First-principles data

Ru(0001), with a quarter layer of O in hcp hollows (2×2), reaction [C6H6N]* + MoCl5 → Cl* + [C6H6N]MoCl4* at a full inhibitor layer of aniline (bound by aniline → C6H6N* + ½ H2; 4.0 per nm²), 1.76 nm² cell, gas at 10 Pa by transition-state theory on optB88-vdW//r²SCAN+rVV10 (remark: not checked against measurements; an unconfirmed saddle; each molecule is taken to wait as the bound ion; the adsorbed precursor is ionized, so this holds only at about one per cell; with estimated vibrations) -> log10 of the rate constant of the reaction from the adsorbed state in s⁻¹ (400 °C) -5.2
amorphous Si3N4 with 4.3 NH2 and 4.3 NH per nm², reaction N-H* + Hf(NMe2)4 → N-Hf(NMe2)3* + HNMe2 (Hf(NMe2)4 = tetrakis(dimethylamido)hafnium) at a full inhibitor layer of octylphosphonic acid (bound by OctPO3H2 + NH2* → PC8H18O3* + NH3; 4.3 per nm²), 1.16 nm² cell, gas at 10 Pa by transition-state theory on HSE06-D3(BJ)//r²SCAN+rVV10 (remark: not checked against measurements; from a constrained structure, not a true saddle; its edge-sharing tetrahedra may be unusually reactive; one patch of a glass that a learned potential made; other bonds change too; the slab has a lower form; with estimated vibrations) -> log10 of the rate constant of the reaction from the adsorbed state in s⁻¹ (250 °C) -113.9
Ru(chd)(CO)3-dosed a-Ta2O5, 4.7 OH/nm², i.e. Ru(chd)(CO)3 → Ru(chd)(CO)2* + CO, reaction Ru(chd)(CO)2* + H2 → Ru(chd)(CO)(H2)* + CO, lateral cell area 1.27 nm², under 10 Pa of gas by transition-state theory on optB88-vdW//r²SCAN+rVV10 (remark: not checked against measurements; one patch of a glass that a learned potential made; the ligand could probably leave far faster unaided; the precursor's own reaction is doubtful; the slab has a lower form; with estimated vibrations) -> log10 of the rate constant of the reaction from the adsorbed state in s⁻¹ (250 °C) -4.6
amorphous HfO2 with 6.7 OH per 100 Å² of surface, reaction Hf(NMe2)4 → HfC8H24N4(H)* (in which the surface's O-H bond parts, with what it took from the surface in brackets; Hf(NMe2)4 = tetrakis(dimethylamido)hafnium) at a full inhibitor layer of dichlorodimethylsilane (bound by SiMe2Cl2 + H* → SiC2H6Cl* + HCl; 3.3 per nm²), less one molecule per cell,, lateral cell area 1.19 nm², under 10 Pa of gas by transition-state theory on HSE06-D3(BJ)//r²SCAN+rVV10 (remark: not checked against measurements; one patch of a glass that a learned potential made; with estimated vibrations) -> log10 of the rate constant of the reaction from the adsorbed state in s⁻¹ (250 °C) 1.3